| compound | symmetry | system | method | remark | formation energy [eV] |
|---|---|---|---|---|---|
| ordered Zn₀.₂₅Cd₀.₇₅S | Cm, no. 8 | neutral missing sulfur atom (v(S)) (site 1 of 4), pure-element reservoirs, 32-atom supercell | DFT-PBEsol | - | 2.8 |
| ordered Mg₀.₅Zn₀.₅WO₄ | P2, no. 3 | neutral missing tungsten atom (v(W)) (site 2 of 2), pure-element reservoirs, 24-atom supercell | DFT-PBE | - | 12.6 |
| Sn₂Ge₅Si₅ | P1, no. 1 | neutral tin on the silicon site (Sn(Si)) (site 1 of 5), pure-element reservoirs, 36-atom supercell | DFT-PBEsol | - | -0.1 |
| ordered GaAs₀.₈Sb₀.₂ | Cm, no. 8 | neutral missing arsenic atom (v(As)) (site 2 of 4), pure-element reservoirs, 30-atom supercell | DFT-PBE | doubtful | 2.9 |
| PdTe₂ | Pa-3, no. 205 | neutral missing palladium atom (v(Pd)), 24-site supercell, μ_Te at the Te-rich limit | DFT-r2SCAN | doubtful: it includes the strain energy of another functional's geometry | 0.2 |
| Ge₂SiN₄ | I-42d, no. 122 | neutral missing silicon atom (v(Si)), pure-element reservoirs, 28-atom supercell | DFT-r2SCAN | - | 10.5 |
| ordered Sn₀.₂₅Ge₀.₇₅ | R3m, no. 160 | neutral tin on the germanium site (Sn(Ge)) (next to 3 Ge and 1 Sn), 28-site supercell, μ_Sn at the Sn-rich limit | PET-OMat-S (machine-learned potential) | - | 0.0 |
| Mg3Zn5O8 | P3m1 | neutral Zn-on-Mg antisite (site 2 of 3), 48-atom cell, from the pure elements | SevenNet-0 (machine-learned potential) | - | 2.4 |
| ordered Mg₀.₂Zn₀.₈O | Imm2, no. 44 | neutral missing zinc atom (v(Zn)) (site 1 of 2), pure-element reservoirs, 30-atom supercell | DFT-PBEsol | - | 5.7 |
| ordered TiSi₀.₇₅Ge₀.₂₅ | Fmmm, no. 69 | neutral missing germanium atom (v(Ge)), pure-element reservoirs, 32-atom supercell | DFT-PBEsol | - | 2.1 |
| Re₂MoO₉ | Cmmm, no. 65 | neutral missing rhenium atom (v(Re)), pure-element reservoirs, 24-atom supercell | DFT-PBEsol | doubtful | 11.4 |
| FeCoNi | I4mm | neutral Co vacancy, 27-atom cell, from the pure elements | PET-OMat-S (machine-learned potential) | - | 1.6 |
| ordered In₀.₅Al₁.₅O₃ | R3, no. 146 | neutral missing aluminum atom (v(Al)) (site 2 of 3), pure-element reservoirs, 40-atom supercell | SCAN | doubtful: it includes the strain energy of another functional's geometry | 12.8 |
| A15 Cr₃Ge | - | neutral missing chromium atom (v(Cr)), 32-site supercell, μ_Cr at the Cr-rich limit | MACE-MPA-0 (machine-learned potential) | - | 1.4 |
| sulvanite-type Cu₃TaSe₄ | P-43m, no. 215 | neutral copper on the tantalum site (Cu(Ta)), pure-element reservoirs, 32-atom supercell | DFT-r2SCAN | - | 4.3 |
| ZrSeTe | P3m1, no. 156 | neutral missing tellurium atom (v(Te)), pure-element reservoirs, 27-atom supercell | optB88-vdW | doubtful: it includes the strain energy of another functional's geometry | 2.3 |
| Sb₂Se₃ | Pnma, no. 62 | neutral missing selenium atom (v(Se)) (3-fold site), 40-site supercell, μ_Se at the Se-rich limit | PET-MAD-S 1.6+D3(BJ) (machine-learned potential) | - | 2.0 |
| ordered Ge₀.₆₂₅Si₀.₃₇₅ | R3m, no. 160 | neutral missing silicon atom (v(Si)) (site 2 of 3), 32-site supercell, μ_Si at the Si-rich limit | PET-OMat-S (machine-learned potential) | - | 2.4 |
| Hf₂Zr₃NbN₆ | P2/m, no. 10 | neutral missing nitrogen atom (v(N)) (next to 2 Hf, 2 Nb and 2 Zr), pure-element reservoirs, 24-atom supercell | RPBE | doubtful: it includes the strain energy of another functional's geometry | 2.1 |
| ordered In₀.₂₅Ga₀.₇₅As₀.₅Sb₀.₅ | P3m1, no. 156 | neutral missing arsenic atom (v(As)) (next to 4 Ga), referenced to the elemental phases, 32 atoms per supercell, biaxial ε_∥ = +1.6% in (0001) | DFT (LDA) | doubtful: it includes the strain energy of another functional's geometry | 2.7 |
| Cd₂SbPS₆ | - | neutral missing cadmium atom (v(Cd)) in a sheet, pure-element reservoirs, 30-atom supercell | DFT-PBEsol | doubtful | 3.3 |
| ordered W₀.₅Mo₀.₅S₂ | P-3m1, no. 164 | neutral sulfur on the tungsten site (S(W)), pure-element reservoirs, 48-atom supercell | r2SCAN+D3(BJ) | - | 6.1 |
| Ga2AlP3 | I-4m2 | neutral O interstitial, 30-atom cell, from the pure elements | PW91 | doubtful: it includes the strain energy of another functional's geometry | -1.5 |
| TaTi₃Si₄ | Pmmm, no. 47 | neutral missing silicon atom (v(Si)) (site 1 of 2), pure-element reservoirs, 32-atom supercell | DFT-PBE | doubtful: it includes the strain energy of another functional's geometry | 2.0 |